We ran r²SCAN on HSE06 geometries on the N vacancy next to a Sc dopant on a Ga site (VN–ScGa) in GaN (charge +2, spin 1/2, about Cs symmetry, nucleus: N with 4 Ga at 1.90 to 1.98 Å, 3.73 Å from the atom with the most spin, mean of 4 alike) and found that its ¹⁴N quadrupole coupling constant e²qQ/h is 0.73 MHz and its spin density integrated over the atom's Voronoi cell is 0.035 electrons.
When a S dopant on a N site next to a Li dopant on an Al site (SN–LiAl) in AlN (charge +1, spin 1, about Cs symmetry, nucleus: N with 4 Al at 1.88 to 1.90 Å, 2.91 Å from the atom with the most spin, mean of 2 alike) is calculated with r²SCAN on HSE06 geometries, the ¹⁴N quadrupole coupling constant e²qQ/h is 0.16 MHz and the spin density integrated over the atom's Voronoi cell is 0.048 electrons.
When the N vacancy next to a C dopant on a N site (VN–CN) in BN (F-43m) (charge -1, spin 1/2, about Cs symmetry, nucleus: N with 4 B at 1.53 to 1.58 Å, 4.01 Å from the atom with the most spin, mean of 2 alike) is calculated with r²SCAN on HSE06 geometries, the ¹⁴N quadrupole coupling constant e²qQ/h is 0.35 MHz and the spin density integrated over the atom's Voronoi cell is 0.019 electrons.
When the N vacancy next to a Hf dopant on a Si site (VN–HfSi) in β-Si3N4 (P63/m) (charge 0, spin 1/2, on the N site with 3 Si at a mean 1.73 Å, about Cs symmetry, nucleus: N with 2 Si at 1.71 Å and 1 Hf at 2.07 Å, 2.07 Å from the atom with the most spin) is calculated with PBEsol on HSE06 geometries (remark: the sign means little, as η is near 1), the ¹⁴N quadrupole coupling constant e²qQ/h is -1.40 MHz.
We ran DD-PBE0 on HSE06 geometries on H in an interstitial position next to a N dopant on an O site (H(i)–N(O)) in cubic Y2O3 (Ia-3) (charge +1, spin 1/2, about C1 symmetry, nucleus: N with 1 H at 1.04 Å and 4 Y at 2.40 to 2.60 Å, part of the defect and with the most spin) (remark: this charge is never the stable one; the sign means little, as η is near 1) and found that its ¹⁴N quadrupole coupling constant e²qQ/h is 4.99 MHz.